Ge₂PbSe₄Sn (space group Pm) was studied in r2SCAN (remark: doubtful: it includes the strain energy of another functional's geometry), where its mixing enthalpy with respect to Pmc21 SnGeSe₂ and Pmc21 PbGeSe₂ equals 3.598 meV atom⁻¹.